| crystal | system | functional | remark | CBM depth below vacuum [eV] |
|---|---|---|---|---|
| InGaSSe | freestanding sheet, in-plane uniaxial ε = +2.4%, ⊥ shortest lattice translation | PBE | doubtful | 4.8 |
| Mo₂SSe₃ | freestanding sheet, in-plane uniaxial ε = +1%, ⊥ shortest lattice translation | PBE | doubtful | 3.9 |